First-principles data

formula  symmetry  system  functional  remark  result
cubic La2O3  Ia-3  Pt on La's site, on the 24d site with 6 O neighbours at a mean 2.45 Å  r²SCAN  -  closest platinum–oxygen distance, charge state -3 2.00 angstrom; off-centre displacement of the Pt atom at charge -3 1.73 angstrom
conversion of Si₂H₆* and Br* to SiH₃SiH₂* and HBr* on the Si-terminated (210) facet of HfSi (unit cell with b < c < a)  -  -  harmonic transition-state theory on RPBE//rev-vdW-DF2  an adsorbate has partly split  log10 k_fwd (s⁻¹ per site, unit coverages) at 200 °C -5.2; log10 k_fwd (s⁻¹ per site, unit coverages) at 300 °C -2.0; log10 k_fwd (s⁻¹ per site, unit coverages) at 400 °C 0.3; base-10 logarithm of the per-site reverse rate constant in s⁻¹ at 300 °C and unit coverages 8.3
uncovered (0001) face of rhenium  -  surface Re atom (bonded to 9 Re, and to Si of the adsorbate; level with the adsorbate-free surface's top heavy atom; one of 2 alike) beside the adsorbed product of the step SiMe3(NMe2) → SiMe3* + NMe2*, at a coverage of 0.95/nm²  r2SCAN ΔSCF on r2SCAN+rVV10 geometries  its lab check passed, but had no case like this; the product may have lower forms  Re 4f7/2 core-level binding energy relative to EF (calibrated against one experimental peak) 40.31 eV; Re 4f7/2 binding energy shift relative to the substrate peak -0.13 eV; initial-state contribution to the Re 4f7/2 core-level shift relative to the substrate peak -0.10 eV; final-state contribution to the Re 4f7/2 core-level shift relative to the substrate peak -0.03 eV
AlH(CH₃)₂I* → AlH(CH₃)₂* + I* on η2-CuAl(001) (Al/Cu-terminated, axis convention b < c < a)  -  -  rev-vdW-DF2  this method missed its lab check  Ea from the adsorbed reactant 0.37 eV
Mo  Im-3m  cleavage through a sheet of Ta on Mo sites in the (100) plane, 2.52 Ta per nm² or 1 per 4 primitive cells of the plane, neutral cell, cut between atomic planes 1.58 Å apart, with Ta in the crystal before cleaving  r²SCAN  may be of another magnetic state; r2SCAN probably overstates the clean faces' magnetism  Ta Bader charge 0.58 e; shortest tantalum-molybdenum distance 2.749 angstrom; elongation along the sheet normal 0.03 angstrom
wet-etch step in which HF in water breaks the Mo-O bond of the MoO₃ cluster model MoO₂(OH)-OMoO₂OH  -  4 additional explicit waters, etchant concentration 1 mol/L, via initial coordination of the entering group to the metal  ωB97M-V/SMD//B3LYP-D4  this method missed its lab check; includes the metal's uptake of water; the metal may hold too few waters; forms with a further bridge, which can be much lower, were left out  ΔE_elec of the reactant complex vs. separated reactants -69.6 kJ/mol; relative electronic energy of TS1 (Mo–F formation and H transfer, separated reactants set to zero) -59.7 kJ/mol; Eel(intermediate) − Eel(separated reactants) with the bond intact and a new non-H2O ligand on the metal -112.8 kJ/mol; electronic energy of the second transition state (Mo–O bond breaking with hydrogen transfer) with respect to the isolated reactants -51.3 kJ/mol; electronic energy change from the isolated reactants to the product complex -87.6 kJ/mol
an O vacancy near the interface of orthorhombic HfO2(100) on amorphous SiO2  -  1.8 Å into the orthorhombic HfO2 from interface 2, total charge +1, reaction: H in the O vacancy → the vacancy + H on a nearby anion  HISS + transition-state theory with a kT/h prefactor  one path at one site in one model; not checked against measurements  lg(kf/s⁻¹), ZPE-corrected, at 125 °C -19.2; lg(kf/s⁻¹), ZPE-corrected, at 400 °C -5.9; zero-point-corrected log10 of the reverse reaction rate in s⁻¹ at 125 °C 0.8; zero-point-corrected log10 of the reverse reaction rate in s⁻¹ at 400 °C 6.0
amorphous In-Zn-O with In:Zn = 1:1  -  O atom (bonded to 3 In; to 4 In without the defect; 3.91 Å from the defect) at an O vacancy holding two H (charge +2; as one H on metal and a hydroxyl; the missing O was bonded to 2 In and 2 Zn; nearest metals Zn at 1.9 Å, In at 2.1 Å, Zn at 2.6 Å, In at 3.0 Å and In at 3.6 Å)  r²SCAN  such values missed their lab check; a learned potential made the glass  C_Q(¹⁷O) 4.41 MHz; electric field gradient asymmetry parameter 0.60
β phase of the c(4×4) reconstruction of clean AlAs(001)  -  reaction H2S(g) → SH* + H* (dissociative adsorption) at the two atoms of one dimer (bare As and bare As), central dimer of the block, 1.28 nm² supercell  r2SCAN+rVV10  this method missed its lab check on barriers  reaction barrier with respect to the adsorbed initial state 1.34 eV; relative energy of the TS (separated reactants = 0) 1.11 eV; reverse barrier height 0.28 eV; overall barrier Eb (biggest climb from any state to a downstream state in the energy diagram) 1.34 eV
Al₂O₃/Al₀.₂₅Ga₀.₇₅N(0001)  -  O atom (bonded to 3 Al at 1.78 to 1.90 Å; 2.3 Å from the defect's centre; 3.3 Å into the amorphous Al2O3 from the interface at the N face (000-1) of Al0.25Ga0.75N) at an O vacancy (charge 0; 1.7 Å into the amorphous Al2O3 from the interface at the N face (000-1) of Al0.25Ga0.75N) in a stack  r2SCAN ΔSCF on HSE06 geometries  atoms' shifts narrowly missed their lab check; one small model of the interface; the glass has partly ordered; atoms move off their sites; a bond of the stack has broken  O 1s XPS peak shift toward higher binding energy from the average position inside the amorphous Al₂O₃ before the defect is introduced 0.35 eV
wurtzite ZnO  P6₃mc, hexagonal  silver-vacancy pair (Ag_Zn–Va_O), charge 0, spin 1/2, about Cs symmetry, nucleus: O with 4 Zn at 1.93 to 1.99 Å, 3.13 Å from the atom with the most spin  r2SCAN on HSE06 geometries  this charge is never the stable one  e²qQ/h for ¹⁷O -0.84 MHz; spin density integrated over the atom's Voronoi cell 0.036 electrons
single rhenium adatom on suspended monolayer PtS₂ (1T polytype) without defects  -  -  rev-vdW-DF2 on r2SCAN+rVV10 geometries  not checked against measurements; assumes that the spin changes freely; at its deepest site the atom has taken the place of one Pt, which it pushed off  energy barrier for passing through the monolayer from its lowest-energy site 1.61 eV
amorphous Al2O3 on amorphous InGa3Zn2O8  -  Zn atom (bonded to 3 O at 1.97 to 2.19 Å and 1 Ga at 2.39 Å; 1.9 Å from the defect's centre; 0.2 Å into the amorphous InGa3Zn2O8 from the interface) at an O vacancy (charge 0; 0.2 Å into the amorphous InGa3Zn2O8 from the interface) in a stack  HSE  one small model of the interface  Zn IAO charge (ground state) 1.33 e
bare TiN(100)  -  C atom (in C9H21O3Ti; bonded to H, O and 2 C; one of 3 alike) of the adsorbed product of the step Ti(OiPr)4 → Ti(OiPr)3* + OiPr*, coverage 0.86 per nm²  r2SCAN on r2SCAN+rVV10 geometries  not fully relaxed in its magnetic state; the product may have lower forms  ground-state q_Bader(C) 0.57 e; range (max − min) of C 1s shifts over like atoms in the initial-state approximation 0.18 eV
cation-substituted wurtzite AlN with 12.5 Mg and 12.5 Zr atoms per 100 cation sites and the dopants filling neighboring c-plane layers one at a time  -  Al₃₆Mg₆Zr₆N₄₈ cell at zero stress, most favorable ferroelectric switching path found without constraints in 48 formula units  HSE06 on r2SCAN+rVV10 geometries  -  calculated VBM–CBM gap (at the transition state) 3.19 eV
anatase (TiO₂)  -  nickel on the titanium site, charge +2, spin 1, about C2 symmetry, nucleus: Ti with 6 O at 1.81 to 2.16 Å, 2.16 Å from the atom with the most spin, mean of 2 alike  DD-PBE0 on HSE06 geometries  hardly checked against measurements for such a metal; a lower, rearranged state exists  isotropic HFCC of titanium-47 1.04 MHz; dipolar hyperfine constant T for ⁴⁷Ti (A∥ = a_iso + 2T) 0.09 MHz
Cu substituted for one N atom 0.8 Å below the N-terminated ε-TaN(101̄1) surface  -  relaxed Cu position: off-site  RPBE on rescaled rev-vdW-DF2 geometries  the same calculation in rev-vdW-DF2 missed its lab check on pure metals  substitutional formation energy of Cu on the N site relative to bulk Cu and NH₃(g) − 3/2 H₂ 1.43 eV; energy change on moving the impurity to this site from an equivalent site 4.8 Å below the surface -4.59 eV
Ni₂Si  Pnma, orthorhombic  tungsten in an interstitial position  RPBE on r2SCAN geometries  not checked against measurements; it pushes an atom of Ni off its site  solution energy of W relative to bulk W 3.87 eV
zinc-blende ZnS(110), with one H2S for each top Zn, a third of them split into SH and H  -  loss peak (mostly the scissor of SH2 bonded to Zn; the lower in wavenumber of 2 such) in the infrared difference spectrum (after less before, reacting groups only, field normal to the surface, 20 cm-1 line width) of the step S-H* + MoO2Cl2 → S-MoO2Cl* + HCl, 1.2 nm² cell  r2SCAN+rVV10  the product may have lower forms  harm. freq. 1137 1/cm
cluster of 4 Re atoms on the bare GaAs(110) surface  -  lowest-energy isomer identified, without surface reaction  rev-vdW-DF2  the same calculation in r2SCAN+rVV10 missed its lab check; may include a change of the surface itself; an atom lies within the surface; rests on an intact structure that is metastable against reacting with the surface  energy released per atom when isolated adatoms aggregate into the cluster (positive if exothermic) 1.57 eV; excess energy per atom relative to the bulk metal 2.52 eV; Eb = (E_slab + n E_atom − E_cluster/slab)/n 5.56 eV; E_frag (2 + 2 atoms, fragments adsorbed) 2.90 eV
Pca2₁ Hf₀.₅Zr₀.₅O₂ with 3.12% Ba on cation sites, compensated by vacancies on 1.56% of O sites  -  biaxially strained (+1%) (111) film, single Zr₁₆Hf₁₅BaO₆₃ SQS, coherent polarization reversal, O-crossing path through Pbcm (cation planes traversed)  r2SCAN+rVV10  not checked against measurements  energy barrier for polarization reversal 149.0 meV per formula unit; end-point energy difference of the switching path (final minus initial) at fixed dopant arrangement 2.4 meV per formula unit; half the switched polarization along c 65.6 μC cm⁻²; spontaneous polarization in the film thickness direction 37.8 μC cm⁻²
gaseous TeCl(OtBu)  -  name: (tert-butoxo)chlorotellurium  G0W0@ωB97X-D3(BJ)//ωB97X-D3(BJ)  not checked against measurements  vertical ionization energy from occupied level 8 (counted from the HOMO, degenerate levels as one) 13.2 eV; vertical ionization energy from occupied level 9 (counted from the HOMO, degenerate levels as one) 13.6 eV; vertical ionization energy from occupied level 10 (counted from the HOMO, degenerate levels as one) 14.4 eV; vertical ionization energy from occupied level 11 (counted from the HOMO, degenerate levels as one) 15.7 eV; vertical ionization energy from occupied level 12 (counted from the HOMO, degenerate levels as one) 16.1 eV; vertical ionization energy from occupied level 13 (counted from the HOMO, degenerate levels as one) 18.0 eV
3C-SiC  -  carbon-vacancy pair (C_Si–Va_Si), 3C polytype, charge -1, spin 3/2, about Cs symmetry, nucleus: Si with 4 C at 1.87 to 1.91 Å, 1.89 Å from the atom with the most spin, mean of 2 alike  PBEsol on HSE06 geometries  the isotropic part lacks core polarization  A_iso(²⁹Si) 8.70 MHz; ²⁹Si anisotropic HFCC A_aniso (A∥ = A_iso + 2A_aniso) 0.13 MHz
reaction 5 MoF5(g) + 34/3 SiH3CH3(g) → Mo5Si3(s) + 25/3 SiF3CH3(g) + 31/2 H2(g) + 3 CH4(g)  -  -  CCSD(T) with measured sublimation enthalpies and rev-vdW-DF2's formation energy of the solid  -  reaction enthalpy at 298 K -46.08 eV